First-principles data

We ran DFT-HSE06 on the Li–Al complex (Li_Ga–Al_Ga) in wurtzite gallium(III) nitride (charge 0, spin 1, about C1 symmetry, nucleus: Li with 4 N at 1.92 to 2.32 Å, part of the defect, 2.27 Å from the atom with the most spin) and found that its isotropic ⁷Li hyperfine coupling a is -6.67 MHz, its axial ⁷Li hyperfine coupling b (A∥ = a + 2b) is -1.47 MHz, its quadrupole coupling eQVzz/h of ⁷Li is 0.43 MHz, its field-gradient asymmetry η is 0.38, its net spin on the atom (in its Voronoi cell) is 0.057 electrons and its net s spin on the atom (in its PAW sphere) is -0.001 electrons.